{"formula": "amorphous In-Ga oxide (In:Ga = 1:5)", "case": "H atom (of a hydroxyl; nearest O at 0.978 and 2.04 Å; its O has Ga at 2.07 Å (which has 5 O), In at 2.24 Å (6 O), In at 2.26 Å (6 O)) at interstitial H (charge +1; as a hydroxyl; nearest metals In at 2.4 Å, Ga at 2.5 Å, In at 2.6 Å, Ga at 3.0 Å and Ga at 3.4 Å)", "xc": "HSE06 on r2SCAN geometries", "remark": "such values missed their lab check, which had only other elements; a learned potential made the glass", "NQCC C_Q for ²H [MHz]": 0.261, "EFG asymmetry parameter η": 0.04}
{"formula": "amorphous InGaZnO4 of low density (5.53 g/cm³)", "case": "H atom (of a hydroxyl; nearest O at 0.988 and 1.81 Å; its O has In at 2.06 Å (which has 5 O), In at 2.10 Å (6 O)) at interstitial H (charge +1; as a hydroxyl; nearest metals In at 2.6 Å, In at 2.6 Å, Ga at 2.8 Å, Zn at 3.1 Å and In at 3.1 Å)", "xc": "LAK on r2SCAN geometries", "remark": "such values missed their lab check, which had only other elements; a learned potential made the glass; includes a lasting rearrangement of the glass", "NQCC C_Q for ²H [MHz]": 0.223, "EFG asymmetry parameter η": 0.07}
{"formula": "amorphous In-Ga-Zn oxide (In:Ga:Zn = 2:1:1)", "case": "H atom (of a hydroxyl; nearest O at 0.980 and 1.97 Å; its O has Ga at 2.03 Å (which has 5 O), In at 2.30 Å (4 O)) at interstitial H (charge -1; as a hydroxyl; nearest metals Ga at 2.4 Å, Ga at 2.7 Å, In at 2.7 Å, Ga at 2.8 Å and Ga at 3.1 Å)", "xc": "HSE06 on r2SCAN geometries", "remark": "such values missed their lab check, which had only other elements; a learned potential made the glass; the structure isn't a minimum in HSE06; it may ionize in a larger cell; metals trap two of the electrons, and in HSE06 such forms are almost never as stable as charge +1", "NQCC C_Q for ²H [MHz]": 0.252, "EFG asymmetry parameter η": 0.05}
{"formula": "amorphous mixed oxide of indium, gallium and zinc in the atomic proportions 1:3:2", "case": "H atom (of a hydroxyl; nearest O at 0.981 and 1.69 Å; its O has Zn at 1.91 Å (which has 5 O), In at 2.10 Å (5 O)) at interstitial H (charge -1; as a hydroxyl; nearest metals Zn at 2.4 Å, In at 2.7 Å, Ga at 2.7 Å, Zn at 2.7 Å and In at 2.8 Å)", "xc": "r2SCAN meta-GGA", "remark": "such values missed their lab check, which had only other elements; a learned potential made the glass; metals trap two of the electrons, and in HSE06 such forms are almost never as stable as charge +1; includes a lasting rearrangement of the glass", "NQCC C_Q for ²H [MHz]": 0.235, "EFG asymmetry parameter η": 0.07}